| Formula | Symmetry | Theory | Energy of mixing from C and Si in the Fd-3m structure [meV/atom] |
|---|---|---|---|
| Si₃C₅ | #215 | PET-OMat-S (machine-learned potential) | 151.2 |
| Si7C | P-43m | MS2 | 194.6 |